According to DFT (PBEsol), Ba-doped SrTiO3 perovskite (4 Ba replacing Sr per 8 f.u.) (one quasi-random cell, (001) film at 0% biaxial strain, space group Cc) (remark: not checked against measurements; for one orientation of the dopants) has a strain-induced energy change ΔE from the zero-stress state of 0.1 meV per formula unit and a mean biaxial stress (negative if compressive) of 0.1 GPa.
At the r²SCAN+rVV10 level, TiO2 in the rutile structure ((110) film clamped to the lattice of RuO2, space group Cmm2) (remark: not checked against measurements) shows a strain-induced energy change ΔE from the zero-stress state of 90.6 meV per formula unit, a mean biaxial stress (negative if compressive) of 4.1 GPa, a basal-parameter misfit strain imposed on the film plane (+ tensile, − compressive) of -2.57 % and an in-plane strain ε_c imposed through lattice constant c (tensile > 0) of 5.26 %.
At the DFT-LDA level, perovskite SrTiO3 ((001) film at +1% biaxial strain, space group Ima2) (remark: not checked against measurements; its symmetry isn't settled) shows a strain-induced energy change ΔE from the zero-stress state of 10.3 meV per formula unit and a mean biaxial stress (negative if compressive) of 2.6 GPa.
According to DFT-LDA, oxygen-deficient Mg-doped rutile TiO2 (1 Ti-site Mg and 1 O vacancy in 8 f.u.) (film orientation: (110), in-plane lattice: clamped to MoO2, space group: P1, configuration: lowest in energy found) (remark: not checked against measurements; for one orientation of the dopants) has a strain-induced energy change ΔE from the zero-stress state of 191.3 meV per formula unit, a mean biaxial stress (negative if compressive) of -5.5 GPa, a basal-parameter misfit strain imposed on the film plane (+ tensile, − compressive) of 5.46 % and an in-plane strain ε_c imposed through lattice constant c (tensile > 0) of -6.57 %.
At the r²SCAN+rVV10 level, LaScO3 perovskite (coherently strained (110) film, biaxial ε_∥ = 0%, P-1 symmetry) (remark: not checked against measurements) shows a strain-induced energy change ΔE from the zero-stress state of 3.1 meV per formula unit and a mean biaxial stress (negative if compressive) of 0.0 GPa.
According to DFT (PBEsol), rutile TiO2 with 1 Ge for Ti in 8 formula units ((110) film clamped to the lattice of MoO2, space group Cm) (remark: not checked against measurements; for one orientation of the dopants) has a strain-induced energy change ΔE from the zero-stress state of 149.8 meV per formula unit, a mean biaxial stress (negative if compressive) of -8.0 GPa, a basal-parameter misfit strain imposed on the film plane (+ tensile, − compressive) of 5.89 % and an in-plane strain ε_c imposed through lattice constant c (tensile > 0) of -5.55 %.
At the DFT (PBEsol) level, perovskite SrTiO3 ((001) film clamped to the lattice of CaRuO3, space group I4cm) (remark: not checked against measurements) shows a strain-induced energy change ΔE from the zero-stress state of 38.3 meV per formula unit, a mean biaxial stress (negative if compressive) of -5.6 GPa and a biaxial strain (positive = tensile) of -2.17 %.
According to DFT-LDA, rutile TiO2 with 2 Al for Ti and 1 O vacancy in 16 formula units (lowest arrangement found, (001) film at -2% biaxial strain, space group Fmm2) (remark: not checked against measurements; the rutile cell can't hold a distortion that may lower it) has a strain-induced energy change ΔE from the zero-stress state of 26.0 meV per formula unit and a mean biaxial stress (negative if compressive) of -7.2 GPa.